Computed values

Task: estimate the MACE-MPA-0 (machine-learned potential) result for orthorhombic ordered Ta0.5Nb0.5N in Amm2.
Answer: Voigt–Reuss–Hill shear modulus 176.7 GPa, Young's modulus E in the Hill approximation 452.2 GPa, Poisson's ratio from the Hill-averaged bulk and shear moduli 0.280, speed of sound (longitudinal, polycrystalline) 7.074 km/s, transverse elastic wave velocity in the polycrystal 3.910 km/s and elastic-constant Debye temperature TD 586.0 K

Task: estimate the PBE+U result for NaFeGaF6 in P321.
Answer: E_form -2.9 eV/atom

Experiment gives ScN (rock-salt, Fm-3m) a smallest direct gap of 2.1 eV.
Task: estimate the GW (G₀W₀@PBE) result for h-ScN in P63/mmc.
Answer: calculated lowest direct bandgap 2.138 eV

Task: estimate the rigid-ion Morse (force field) result for monoclinic ordered Sn0.25Si0.75O2 in C2 (-3.6% biaxial strain in the (001) plane).
Answer: elastic strain energy 4.584 meV atom⁻¹ and mean in-plane stress (negative in compression) -1.524 GPa